Calculated properties

Formula; Symmetry; Functional; Result
LiPaCl5; C2/c, No. 15; r²SCAN+rVV10; "average volume of lithium atoms by Bader partitioning 3.7 Å^3; average volume of protactinium atoms by Bader partitioning 19.8 Å^3; average volume of chlorine atoms by Bader partitioning 35.6 Å^3"
Sr6Pt11Sn12; Ibam, No. 72; r²SCAN; "average volume of strontium atoms by Bader partitioning 19.0 Å^3; average volume of platinum atoms by Bader partitioning 27.3 Å^3; average volume of tin atoms by Bader partitioning 22.3 Å^3"
YRhIrGe2; I-4m2, No. 119; r²SCAN; "average volume of yttrium atoms by Bader partitioning 15.3 Å^3; average volume of rhodium atoms by Bader partitioning 18.2 Å^3; average volume of iridium atoms by Bader partitioning 21.3 Å^3; average volume of germanium atoms by Bader partitioning 16.2 Å^3"
B2 ZrPd; Pm-3m; r²SCAN; "average volume of zirconium atoms by Bader partitioning 14.6 Å^3; average volume of palladium atoms by Bader partitioning 22.6 Å^3"
HfCo4Zn; F-43m, No. 216; r²SCAN; "average volume of hafnium atoms by Bader partitioning 13.1 Å^3; average volume of cobalt atoms by Bader partitioning 12.7 Å^3; average volume of zinc atoms by Bader partitioning 13.0 Å^3"
Ra2PuS6; P4_2/nmc, No. 137; r²SCAN+rVV10; "average volume of radium atoms by Bader partitioning 29.5 Å^3; average volume of plutonium atoms by Bader partitioning 18.2 Å^3; average volume of sulfur atoms by Bader partitioning 27.5 Å^3"
AuInSnSe3; Cmcm; r²SCAN+rVV10; "average volume of gold atoms by Bader partitioning 25.6 Å^3; average volume of indium atoms by Bader partitioning 16.7 Å^3; average volume of tin atoms by Bader partitioning 22.0 Å^3; average volume of selenium atoms by Bader partitioning 28.7 Å^3"
Sc6P3SeS2; C2/m, No. 12; r²SCAN; "average volume of scandium atoms by Bader partitioning 10.7 Å^3; average volume of phosphorus atoms by Bader partitioning 26.8 Å^3; average volume of selenium atoms by Bader partitioning 28.1 Å^3; average volume of sulfur atoms by Bader partitioning 26.0 Å^3"
TiTaPt6; P4/mmm, No. 123; r²SCAN; "average volume of titanium atoms by Bader partitioning 9.1 Å^3; average volume of tantalum atoms by Bader partitioning 11.7 Å^3; average volume of platinum atoms by Bader partitioning 17.1 Å^3"
Sc5MgAg3; P6_3/mcm, No. 193; r²SCAN; "average volume of scandium atoms by Bader partitioning 13.7 Å^3; average volume of magnesium atoms by Bader partitioning 10.5 Å^3; average volume of silver atoms by Bader partitioning 36.7 Å^3"
BaHfSi2O7; C2, No. 5; r²SCAN; "average volume of barium atoms by Bader partitioning 22.6 Å^3; average volume of hafnium atoms by Bader partitioning 10.4 Å^3; average volume of silicon atoms by Bader partitioning 2.9 Å^3; average volume of oxygen atoms by Bader partitioning 15.4 Å^3"
LaPtAlSi2; I4mm, No. 107; r²SCAN; "average volume of lanthanum atoms by Bader partitioning 21.2 Å^3; average volume of platinum atoms by Bader partitioning 27.1 Å^3; average volume of aluminum atoms by Bader partitioning 9.1 Å^3; average volume of silicon atoms by Bader partitioning 18.9 Å^3"
PdGeTeS2; C2/m, No. 12; r²SCAN+rVV10; "average volume of palladium atoms by Bader partitioning 20.7 Å^3; average volume of germanium atoms by Bader partitioning 14.9 Å^3; average volume of tellurium atoms by Bader partitioning 31.4 Å^3; average volume of sulfur atoms by Bader partitioning 27.1 Å^3"
CsLa3CCl6; C2/m, No. 12; r²SCAN+rVV10; "average volume of cesium atoms by Bader partitioning 39.9 Å^3; average volume of lanthanum atoms by Bader partitioning 22.1 Å^3; average volume of carbon atoms by Bader partitioning 15.0 Å^3; average volume of chlorine atoms by Bader partitioning 33.0 Å^3"
Sc2FeZn; P4/mmm, No. 123; r²SCAN; "average volume of scandium atoms by Bader partitioning 11.9 Å^3; average volume of iron atoms by Bader partitioning 23.2 Å^3; average volume of zinc atoms by Bader partitioning 23.8 Å^3"
YMg2Ag4Zn; R-3m, No. 166; r²SCAN; "average volume of yttrium atoms by Bader partitioning 16.9 Å^3; average volume of magnesium atoms by Bader partitioning 6.9 Å^3; average volume of silver atoms by Bader partitioning 27.2 Å^3; average volume of zinc atoms by Bader partitioning 15.2 Å^3"
Mg6AlS8; Fm-3m, No. 225; r²SCAN; "average volume of magnesium atoms by Bader partitioning 5.6 Å^3; average volume of aluminum atoms by Bader partitioning 4.7 Å^3; average volume of sulfur atoms by Bader partitioning 29.6 Å^3"
K2NaIn3I6; C2/m; r²SCAN+rVV10; "average volume of potassium atoms by Bader partitioning 22.4 Å^3; average volume of sodium atoms by Bader partitioning 10.8 Å^3; average volume of indium atoms by Bader partitioning 33.1 Å^3; average volume of iodine atoms by Bader partitioning 55.3 Å^3"
K2NaInP2; Ibam, No. 72; r²SCAN+rVV10; "average volume of potassium atoms by Bader partitioning 23.7 Å^3; average volume of sodium atoms by Bader partitioning 9.7 Å^3; average volume of indium atoms by Bader partitioning 20.6 Å^3; average volume of phosphorus atoms by Bader partitioning 41.8 Å^3"
antiperovskite La3AlN; -; r²SCAN+rVV10; "average volume of lanthanum atoms by Bader partitioning 25.2 Å^3; average volume of aluminum atoms by Bader partitioning 41.1 Å^3; average volume of nitrogen atoms by Bader partitioning 14.6 Å^3"
LaIBr2; Cmcm, No. 63; r²SCAN+rVV10; "average volume of lanthanum atoms by Bader partitioning 21.4 Å^3; average volume of iodine atoms by Bader partitioning 43.7 Å^3; average volume of bromine atoms by Bader partitioning 32.3 Å^3"
Sc4PdZn3; P4/mmm; r²SCAN; "average volume of scandium atoms by Bader partitioning 11.9 Å^3; average volume of palladium atoms by Bader partitioning 26.0 Å^3; average volume of zinc atoms by Bader partitioning 24.2 Å^3"
NiAs-type TiSe; -; r²SCAN; "average volume of titanium atoms by Bader partitioning 11.2 Å^3; average volume of selenium atoms by Bader partitioning 24.9 Å^3"
NdRhSi2; Cmcm; r²SCAN; "average volume of neodymium atoms by Bader partitioning 19.3 Å^3; average volume of rhodium atoms by Bader partitioning 20.8 Å^3; average volume of silicon atoms by Bader partitioning 17.2 Å^3"
CrTeSe4; C2/m, No. 12; r²SCAN+rVV10; "average volume of chromium atoms by Bader partitioning 10.7 Å^3; average volume of tellurium atoms by Bader partitioning 20.8 Å^3; average volume of selenium atoms by Bader partitioning 28.5 Å^3"
MgCo2S4; Fd-3m, No. 227; r²SCAN; "average volume of magnesium atoms by Bader partitioning 6.3 Å^3; average volume of cobalt atoms by Bader partitioning 9.4 Å^3; average volume of sulfur atoms by Bader partitioning 22.8 Å^3"
SrCu2SiP; I4mm, No. 107; r²SCAN; "average volume of strontium atoms by Bader partitioning 16.7 Å^3; average volume of copper atoms by Bader partitioning 14.2 Å^3; average volume of silicon atoms by Bader partitioning 17.2 Å^3; average volume of phosphorus atoms by Bader partitioning 22.0 Å^3"
C13H15NO; P-1; r²SCAN+rVV10; "average volume of carbon atoms by Bader partitioning 9.0 Å^3; average volume of hydrogen atoms by Bader partitioning 6.3 Å^3; average volume of oxygen atoms by Bader partitioning 18.7 Å^3; average volume of nitrogen atoms by Bader partitioning 14.6 Å^3"
Li3LaBi2S6; C2/m, No. 12; r²SCAN; "average volume of lithium atoms by Bader partitioning 4.1 Å^3; average volume of lanthanum atoms by Bader partitioning 20.8 Å^3; average volume of bismuth atoms by Bader partitioning 21.4 Å^3; average volume of sulfur atoms by Bader partitioning 31.8 Å^3"
Fe3GaN; R-3m, No. 166; r²SCAN; "average volume of iron atoms by Bader partitioning 10.8 Å^3; average volume of gallium atoms by Bader partitioning 14.8 Å^3; average volume of nitrogen atoms by Bader partitioning 8.4 Å^3"
double perovskite Ca2FeOsO6; -; r²SCAN+U; "average volume of calcium atoms by Bader partitioning 11.2 Å^3; average volume of iron atoms by Bader partitioning 7.5 Å^3; average volume of osmium atoms by Bader partitioning 10.5 Å^3; average volume of oxygen atoms by Bader partitioning 12.2 Å^3"
Ru3B; Cmcm; r²SCAN; "average volume of ruthenium atoms by Bader partitioning 13.4 Å^3; average volume of boron atoms by Bader partitioning 6.4 Å^3"